We ran DFT-r2SCAN on a Zn atom (bonded to 4 O; 3.31 Å from the defect) at interstitial H (charge -1; as H on metal; nearest metals Zn at 1.6 Å, Zn at 1.8 Å, Zn at 2.2 Å, Zn at 3.3 Å and Zn at 3.3 Å) in amorphous ternary oxide containing indium and zinc in a mole ratio of 1 to 5 (remark: such values missed their lab check; a learned potential made the glass; usually not the lowest form at this charge; includes a lasting rearrangement of the glass) and found that its quadrupole coupling C_Q of ⁶⁷Zn is -26.5 MHz and its field-gradient asymmetry η is 0.62.
When interstitial Cd in Ta2C in P-3m1 is calculated with DFT-r2SCAN (remark: not checked against measurements; it pushes an atom of C off its site), the solution energy (against bulk Cd) is 8.81 eV.
We ran r2SCAN+rVV10 on the band of the torsion of OH bonded to Si (one mode per cell) at the reacting site before the step Hf-O-H* + TiCl4 → Hf-O-TiCl3* + HCl (earlier: HfCl4 binds at O-H and loses Cl as HCl, then H2O replaces the grafted group's Cl with OH, releasing HCl (three times)) on α-cristobalite SiO2(101) surface with 4.9 single silanol groups per nm² (simulation cell of 1.6 nm²) (remark: such values missed their lab check in r2SCAN+rVV10) and found that its harmonic wavenumber is 814 cm-1.
When a shorted capacitor of monoclinic (P21/c) ZrO2 (001) between Pt(110) electrodes (8 cation planes thick, clamped to the polar phase's lattice, twofold axis a along the polar phase's long axis, fcc Pt strained to fit the film, abrupt single-domain model) is calculated with PBEsol on r2SCAN+rVV10 geometries (remark: not checked against measurements; the electrode is strained by up to 5.3%; an electrode reconstructed; an electrode reconstructed in the reference capacitor), the energy relative to the same capacitor with a polar film is -31 meV per formula unit and the part of the energy relative to the polar capacitor that comes from the two interfaces and the field is 0.14 J/m².
When Ar trapped at a vacancy of Al in RhAl in Pm-3m (Ar next to 8 Rh and 6 Al, including the vacancy's formation, Ar taken from Ar gas, removed Al referred to the pure element) is calculated with DFT-r2SCAN (remark: not checked against measurements), the solution energy (without zero-point energy) is 8.37 eV and the solution energy (with zero-point energy) is 8.42 eV.
We ran DD-r2SCAN on N_O in corundum (Al2O3) (total magnetization (μB): 0 for q = +3, 1 for q = +2) (remark: it has rearranged away from the named sites; a lower electronic state was found; such barriers missed their lab check, and real ones can be far lower) and found that its Marcus capture barrier (electron capture at charge +3) is 0.99 eV, its classical capture barrier from the configuration-coordinate curves (hole capture at charge +2) is 0.26 eV and its Marcus capture barrier (hole capture at charge +2) is 0.35 eV.
We ran r2SCAN with HSE06 band edges on interstitial Pt in wurtzite InN in P63mc (with chemical potentials relative to the elements of -1.88 eV for Pt) (remark: an unsure finite-size correction; a lower state may be missing; not checked against measurements) and found that its formation energy with Fermi level at valence band top (charge +2) is 4.30 eV, its formation energy with Fermi level at valence band top (charge +1) is 4.67 eV and its formation energy with Fermi level in mid gap is 4.97 eV.
When Ag interstitial in a-Ru46W28N26 (relaxed from the largest voids, site-averaged) is calculated with DFT-r2SCAN (remark: not checked against measurements; a learned potential made the glass; the glass settled further at some sites), the solution energy (against bulk Ag) is 1.22 eV.